Computed values

* amorphous Ga2O3 (a-Ga2O3), Ga atom (bonded to 4 O at 1.82 to 1.88 Å) (the highest in coupling of 3 such), defect-free quenched configuration #4: r2SCAN with semicore states (remark: such values missed their lab check; a learned potential made the glass) ⁷¹Ga quadrupole coupling C_Q (eQV_zz/h) 15.0 MHz
* a-InGaZnO4 model prepared by cooling at 3 K/ps, Ga atom (bonded to 4 O; to 5 O without the defect; 2.33 Å from the defect) at an O vacancy (charge +2; the missing O was bonded to 2 Ga and 2 Zn; nearest metals Ga at 2.1 Å, Zn at 2.2 Å, Zn at 2.3 Å, Ga at 2.3 Å and In at 3.4 Å): r2SCAN (remark: such values missed their lab check; a learned potential made the glass) ⁷¹Ga quadrupole coupling C_Q (eQV_zz/h) 19.4 MHz, asymmetry parameter η of the electric field gradient tensor 0.56
* amorphous In-Ga-Zn oxide (In:Ga:Zn = 1:3:2), Ga atom (with a share of the trapped electrons; neighbours O at 1.85, 1.85 and 1.86 Å; nearest metal In at 2.67 Å; 1.6 Å from the defect) at an O vacancy (charge 0; the missing O was bonded to 2 In, 1 Ga and 1 Zn; nearest metals In at 1.4 Å, Ga at 1.6 Å, In at 2.5 Å, Zn at 2.6 Å and Ga at 3.7 Å): LAK on r2SCAN geometries (remark: such values missed their lab check; a learned potential made the glass) ⁷¹Ga quadrupole coupling C_Q (eQV_zz/h) 8.1 MHz, asymmetry parameter η of the electric field gradient tensor 0.46
* In-Ga-Zn oxide (amorphous, 1:3:6 metal atomic ratio), Ga atom (with a share of the trapped electrons; neighbours O at 1.82, 1.90 and 1.91 Å; nearest metal Ga at 2.35 Å; 6.42 Å from the defect) at interstitial H (charge -1; as a hydroxyl; nearest metals Zn at 2.3 Å, Zn at 2.4 Å, Ga at 2.4 Å, Zn at 2.7 Å and Zn at 2.9 Å): LAK on r2SCAN geometries (remark: such values missed their lab check; a learned potential made the glass; metals trap two of the electrons, and in HSE06 such forms are almost never as stable as charge +1) ⁷¹Ga quadrupole coupling C_Q (eQV_zz/h) -24.5 MHz, asymmetry parameter η of the electric field gradient tensor 0.51